Simulation summary

Within r2SCAN meta-GGA, SrPr3Te4 [Pm-3m] is found to have a density of 6.27 g cm⁻³, a ΔE vs. competing phases of 26 meV per atom and a N(E_F) of 0.50 per eV per atom.

orthorhombic AgCsPt9Sb2Si [Amm2, no. 38] was studied in r2SCAN meta-GGA, where its density equals 13.42 g cm⁻³, its ΔE vs. competing phases equals 33 meV per atom, its cohesive energy equals 4.97 eV/atom and its N(E_F) equals 0.48 per eV per atom.

Sr2Nd4Y2Bi4O6Te [I4mm] was studied in r2SCAN meta-GGA, where its density equals 7.14 g cm⁻³, its ΔE vs. competing phases equals 48 meV per atom and its N(E_F) equals 0.15 per eV per atom.

tetragonal iron(III) vanadate [I4_1md, no. 109] was studied in r2SCAN+U, where its density equals 4.69 g cm⁻³. In experiments on FeVO4 (P-1), the density is 3.6 g/cm³.

Within r2SCAN+rVV10, cubic HgTe3 [Im-3m, no. 229] is found to have a density of 8.14 g cm⁻³, a ΔE vs. competing phases of 36 meV per atom, a cohesive energy of 2.11 eV/atom and a N(E_F) of 0.33 per eV per atom.

Nb2VO3 [P4/mmm] (no spin) was studied in r2SCAN+U, where its density equals 6.73 g cm⁻³ and its N(E_F) equals 0.45 per eV per atom.

Within r2SCAN+U, Tl4TiSnO6 [P21/m] is found to have a density of 7.31 g cm⁻³.

Within r2SCAN+rVV10, tetragonal CsI2K [P4/nmm, no. 129] is found to have a density of 3.51 g cm⁻³, a ΔE vs. competing phases of 44 meV per atom and a cohesive energy of 2.86 eV/atom.

Within r2SCAN meta-GGA, CaGaC3 [Pmmm] is found to have a density of 3.43 g cm⁻³, a ΔE vs. competing phases of 320 meV per atom, a cohesive energy of 5.52 eV/atom and a N(E_F) of 0.23 per eV per atom.

Within r2SCAN+rVV10, rhombohedral CaN2Sn [R-3m, no. 166] is found to have a density of 5.98 g cm⁻³, a ΔE vs. competing phases of -129 meV per atom and a cohesive energy of 4.52 eV/atom.

ScOs [Pm-3m] was studied in r2SCAN meta-GGA, where its density equals 11.86 g cm⁻³, its cohesive energy equals 6.42 eV/atom and its N(E_F) equals 1.133 per eV per atom.

monoclinic chromium difluoride [P2_1/c, no. 14] was studied in r2SCAN meta-GGA, where its density equals 3.82 g cm⁻³ and its cohesive energy equals 4.45 eV/atom. As measured, it has a density of 3.79 g/cm³ (298 K) and a cohesive energy of 4.75 eV per atom (heats of formation).

orthorhombic Au2O8Pd5 [C222, no. 21] was studied in r2SCAN meta-GGA, where its density equals 8.81 g cm⁻³, its cohesive energy equals 3.73 eV/atom and its N(E_F) equals 0.073 per eV per atom.

Within r2SCAN meta-GGA, orthorhombic Nb2CH2 [Fdd2, no. 43] is found to have a density of 7.13 g cm⁻³, a ΔE vs. competing phases of 129 meV per atom, a cohesive energy of 5.37 eV/atom and a N(E_F) of 0.19 per eV per atom.

Within r2SCAN meta-GGA, trigonal Ca4Nb2O9 [P3c1, no. 158] is found to have a density of 4.12 g cm⁻³, a ΔE vs. competing phases of 26 meV per atom and a cohesive energy of 6.34 eV/atom.

Within r2SCAN+rVV10, cubic BiKNaTl [F-43m, no. 216] is found to have a density of 6.31 g cm⁻³, a ΔE vs. competing phases of 59 meV per atom and a cohesive energy of 2.07 eV/atom.

Within rev-vdW-DF2, trigonal BiC2H2TeCl [P3, no. 143] is found to have a density of 5.10 g cm⁻³ and a ΔE vs. competing phases of 28 meV per atom.

Within r2SCAN meta-GGA, monoclinic CoMnP8 [C2/c, no. 15] is found to have a density of 4.10 g cm⁻³, a cohesive energy of 3.83 eV/atom and a N(E_F) of 0.044 per eV per atom.

PbZrSi2Se6 [P312] was studied in r2SCAN+rVV10, where its density equals 5.11 g cm⁻³, its ΔE vs. competing phases equals 25 meV per atom and its cohesive energy equals 4.30 eV/atom.

Within r2SCAN meta-GGA, tetragonal Hf3O12SiTi2 [I4_1/a, no. 88] is found to have a density of 7.59 g cm⁻³, a ΔE vs. competing phases of 34 meV per atom and a cohesive energy of 7.23 eV/atom.

tetragonal Be2CaN2 [I4/mcm, no. 140] was studied in r2SCAN meta-GGA, where its density equals 2.73 g cm⁻³, its ΔE vs. competing phases equals -94 meV per atom and its cohesive energy equals 5.12 eV/atom.

Within r2SCAN meta-GGA, trigonal Be12O15Sn2 [P3m1, no. 156] is found to have a density of 4.15 g cm⁻³, a ΔE vs. competing phases of 84 meV per atom and a cohesive energy of 5.94 eV/atom.

Within r2SCAN meta-GGA, hexagonal Ba2PRb2Sb [P-6m2, no. 187] is found to have a density of 4.49 g cm⁻³, a ΔE vs. competing phases of 50 meV per atom and a cohesive energy of 2.81 eV/atom.

tetragonal SbTa2W [P4_2/mmc, no. 131] was studied in r2SCAN+rVV10, where its density equals 15.84 g cm⁻³, its ΔE vs. competing phases equals 176 meV per atom, its cohesive energy equals 6.97 eV/atom and its N(E_F) equals 0.45 per eV per atom.

Within r2SCAN+rVV10, cubic F3KOsSn3 [Pm-3m, no. 221] is found to have a density of 7.51 g cm⁻³ and a cohesive energy of 4.39 eV/atom.

Within r2SCAN+rVV10, tetragonal B2LiSr [I4/mmm, no. 139] is found to have a density of 2.78 g cm⁻³, a ΔE vs. competing phases of 232 meV per atom, a cohesive energy of 4.12 eV/atom and a N(E_F) of 0.37 per eV per atom.

Within r2SCAN+rVV10, tetragonal Si6Ta2W [I4/mmm, no. 139] is found to have a density of 9.39 g cm⁻³, a ΔE vs. competing phases of 51 meV per atom, a cohesive energy of 6.38 eV/atom and a N(E_F) of 0.20 per eV per atom.

Within r2SCAN+rVV10, monoclinic SSi2Te [P2_1, no. 4] is found to have a density of 3.48 g cm⁻³, a ΔE vs. competing phases of 82 meV per atom and a cohesive energy of 4.04 eV/atom.

orthorhombic BeCl4Li2 [Pnma, no. 62] was studied in r2SCAN meta-GGA, where its density equals 2.07 g cm⁻³, its ΔE vs. competing phases equals -11 meV per atom and its cohesive energy equals 3.64 eV/atom.

Within r2SCAN meta-GGA, orthorhombic CoGeMn [Ima2, no. 46] is found to have a density of 7.97 g cm⁻³, a ΔE vs. competing phases of -9 meV per atom, a cohesive energy of 4.19 eV/atom and a N(E_F) of 0.29 per eV per atom.

Within r2SCAN meta-GGA, orthorhombic B4MoTc [Pmmn, no. 59] is found to have a density of 7.10 g cm⁻³, a ΔE vs. competing phases of 57 meV per atom, a cohesive energy of 6.51 eV/atom and a N(E_F) of 0.25 per eV per atom.

Within r2SCAN+rVV10, orthorhombic CuKS3Th [Cmcm, no. 63] is found to have a density of 4.88 g cm⁻³, a ΔE vs. competing phases of -19 meV per atom and a cohesive energy of 5.11 eV/atom.